First-principles data

We ran HSE06+D3 on Br1 Ga1 I2 (P-1) (2 GPa) and found that its volume is 34.4 Å³ per atom.
We ran SevenNet-0+D3(BJ) (machine-learned potential) on Ga2 In2 Se3 Te1 (Cm) and found that its volume is 28.5 Å³ per atom.